Computed values

ScIn2AlN4 [C2/m] / PBEsol / hole eff. mass (directional harmonic avg.) 0.469 m_0
ZnMgSSe [Pmm2, No. 25], uniaxial strain ∥ [001]: +2%, transverse dimensions constant / PBE / hole eff. mass (directional harmonic avg.) 0.441 m_0 / total energy per atom referenced to zero strain 1.972 meV per atom / uniaxial tensile stress (negative in compression) 1.481 GPa
NbTaNa2O6 [R3, No. 146], biaxially strained by +2% in the (0001) plane / LDA (remark: doubtful) / hole eff. mass (directional harmonic avg.) 2.729 m_0
VYLi4O6 [C2, No. 5] / PBEsol / hole eff. mass (directional harmonic avg.) 1.658 m_0
α-Al2O3 [R-3c, No. 167] / PBE (remark: doubtful) / hole eff. mass (directional harmonic avg.) 1.236 m_0
Y2O3 [P21/m], -0.75% biaxial strain in the (010) plane / r2SCAN / hole eff. mass (directional harmonic avg.) 1.229 m_0 / total energy per atom referenced to zero strain 1.846 meV per atom / mean in-plane stress σ∥ (positive = tensile) -2.643 GPa
Mg6Cd2S7Se [Cm, No. 8] / PBEsol+D3(BJ) / hole eff. mass (directional harmonic avg.) 0.607 m_0
PtTe2, two-dimensional structure, +0.75% uniaxial strain along the shortest lattice vector / r2SCAN / hole eff. mass (directional harmonic avg.) 0.475 m_0 / total energy per atom referenced to zero strain 0.348 meV per atom / uniaxial stress as force per unit width (positive for tension) 0.520 N/m